Simulation summary

With HSE, we obtain for Cl4I2InNa3 (P-1) (+3% (001) biaxial strain, out-of-plane dimension fixed) a calculated smallest direct gap of 3.081 eV, an energy relative to the unstrained cell of 5.671 meV/atom and a mean in-plane stress, positive in tension of 0.919 GPa.

With PET-MAD-S 1.6 (machine-learned potential), we obtain for AlMoN2Ti2 (Imm2) (under an applied pressure of 4 GPa) a volume of 11.7 Å³ per atom.

With GGA-PBEsol, we obtain for Bi2FO4Sc (C2/m) a mean electron mass of 0.39 electron masses.

Calculations on AlCl6LiRb2 (Fm-3m) with r²SCAN yield a mean electron mass of 0.57 electron masses.